K4Ag3O6 [C2/m, no. 12]
functional: r2SCAN
energy offset ΔE to the next same-spin valence band: 1.17 eV